one Ru atom on free-standing monolayer 1H-WSe2 with a vacancy of one W and all its six Se neighbours by r2SCAN+rVV10 (remark: not checked against measurements; the empty opening is metastable; the atom falls into the opening, which then holds it; leaving the opening costs more) → cross-layer diffusion barrier starting at the landing site 0.00 eV
subsurface interstitial H under the Ni/Si-terminated NiSi(111) surface, axes b < a < c, the most weakly bound atom of an adsorbed layer of 10.4 H atoms/nm² (8 per cell), with the others left on the surface, most stable site up to 2.15 Å deep by rev-vdW-DF2 (remark: this method missed its lab check on pure metals; reference state: metastable, as a structure with two adatoms bonded lies lower) → energy relative to adsorbed H 0.52 eV
gas-phase reaction Rh(C5Me5)(CO)2 + NH3 → Rh(NH2)(CO)2 + C5Me5H by ωB97M-V//PBE0-D3(BJ) (remark: not checked against measurements) → ΔH(298 K) of reaction 191.1 kJ/mol, G(products) − G(reactants) at 298 K and 1 bar 178 kJ/mol, G(products) − G(reactants) at 500 K and 1 bar 169 kJ/mol, G(products) − G(reactants) at 700 K and 1 bar 159 kJ/mol
bare WO3(001) in the monoclinic phase, reaction SiMe3(NMe2) → SiMe3* + NMe2* (dissociative adsorption), in-plane supercell area 1.08 nm² by r2SCAN+rVV10 (remark: this method missed its lab check on barriers; a structure isn't fully relaxed; the path was followed in a higher electronic state) → activation energy for the back reaction 1.61 eV